Computed values

β-Si$_{3}$N$_{4}$(0001) with 6.0 NH$_{2}$/nm² and 6.0 NH/nm², band of the N-H stretch of hydrogen-bonded NH bonded to two Si (one mode per cell) at the reacting site after the step N-H* + SiMe3(NMe2) → N-SiMe2(NMe2)* + CH4, cell area 1.5 nm² by r²SCAN+rVV10 (remark: the product may have lower forms) -> mean length of the stretching bonds 1.024 Å, Cartesian force constant between the bond's two atoms (along the bond) 36.4 eV/Å², hydrogen-bond length from H to N 1.97 Å
hydroxylated m-HfO$_{2}$(-111) (2.3 terminal OH and 2.3 μ-OH per nm²), band of the O-H stretch of hydrogen-bonded OH bonded to two Hf (the lower in wavenumber of 2 such; one mode per cell) at the reacting site after the step O-H* + Hf(OMe)4 → O-Hf(OMe)3* + MeOH, cell area 1.3 nm² by r²SCAN+rVV10 (remark: the product may have lower forms) -> mean length of the stretching bonds 0.989 Å, Cartesian force constant between the bond's two atoms (along the bond) 37.0 eV/Å², hydrogen-bond length from H to O 1.79 Å
Si(110) surface with all other sites capped by H, band of the antisymmetric C-H stretch of CH3 bonded to Si (2 modes per cell) at the reacting site before the step SiH2CH3* → SiH* + CH4(g) (at two bonded surface atoms (Si-SiH2CH3 and Si-H)), cell area 1.3 nm² by GGA-PBEsol -> mean length of the stretching bonds 1.103 Å
hydroxylated α-Al$_{2}$O$_{3}$(0001) surface with 15.3 bridging OH groups per nm², band of the Mo-O stretch of O bonded to Al and Mo (one mode per cell) at the reacting site before the step O-MoF5* + H2O → O-MoF4(OH)* + HF (earlier: MoF6 binds at O-H and loses F as HF), cell area 1.4 nm² by GGA-PBEsol -> mean length of the stretching bonds 1.763 Å
bare AlN(10-10), band of the symmetric C-H stretch of CH3 bonded to Si (2 modes per cell) at the reacting site after the step SiMe3(NMe2) → SiMe3* + NMe2*, cell area 0.9 nm² by r²SCAN+rVV10 (remark: the product may have lower forms) -> mean length of the stretching bonds 1.095 Å, Cartesian force constant between the bond's two atoms (along the bond) 29.8 eV/Å²
a-SiO$_{2}$ terminated by OH at an areal density of 4.1 nm⁻², band of the O-H stretch of hydrogen-bonded OH bonded to Si (the lower in wavenumber of 2 such; one mode per cell) at the reacting site before the step O-H* + SiH3(NiPr2) → O-SiH3* + HNiPr2, cell area 1.5 nm² by GGA-PBEsol (remark: one small patch, and a learned potential made the glass) -> mean length of the stretching bonds 0.993 Å
Mo(110), with half a layer of O in threefold hollows (2×1), band of the symmetric Mo-O stretch of O bonded to three Mo (mixed with the motion of the slab's own bonds; 8 modes per cell), 1.1 nm² cell by rev-vdW-DF2 -> mean length of the stretching bonds 2.052 Å
hydroxylated (111) surface of bixbyite In$_{2}$O$_{3}$ with a bridging OH density of 3.4 nm⁻², band of the O-H stretch of weakly hydrogen-bonded OH bonded to three In (the higher in wavenumber of 2 such; one mode per cell) at the reacting site after the step O-H* + HfCl4 → O-HfCl3* + HCl, cell area 1.8 nm² by r²SCAN+rVV10 (remark: the product may have lower forms) -> mean length of the stretching bonds 0.971 Å, Cartesian force constant between the bond's two atoms (along the bond) 46.0 eV/Å², hydrogen-bond length from H to Cl 2.51 Å
Ge(100)-(2×1) with coadsorbed OH and H (one pair per dimer, all OH along one edge of the dimer row), band of the symmetric C-H stretch of CH3 bonded to C (3 modes per cell) at the reacting site after the step O-H* + Hf(NEtMe)4 → O-Hf(NEtMe)3* + HNEtMe, cell area 1.3 nm² by GGA-PBEsol (remark: the product may have lower forms) -> mean length of the stretching bonds 1.105 Å
4H-SiC(0001) slab with one H adsorbed on every first-layer Si atom, band of the Si-H stretch of SiH bonded to three C (the higher in wavenumber of 2 such; 2 modes per cell) at the reacting site after the step Si-H* + HfCl4 → Si-HfCl3* + HCl, cell area 1.0 nm² by r²SCAN+rVV10 (remark: the product may have lower forms) -> mean length of the stretching bonds 1.482 Å, Cartesian force constant between the bond's two atoms (along the bond) 16.4 eV/Å²